{"formula": "Ga2InAu2", "sg": "P6_3/mmc", "xc": "r²SCAN", "elastic shear modulus [GPa]": 23, "Young's modulus E [GPa]": 63}
{"formula": "Sn4SbSe7", "sg": "P-3m1", "xc": "r²SCAN+rVV10", "magnetization M [μB per atom]": 0.00}
{"formula": "calcium scandate", "sg": "Pnma", "xc": "perturbation theory (r²SCAN)", "high-frequency dielectric constant used as input to AMSET": 4.2}
{"formula": "MoNb2Ti3", "sg": "C2/m", "case": "(310) surface", "xc": "r²SCAN", "surface energy per unit area [J m⁻²]": 2.23}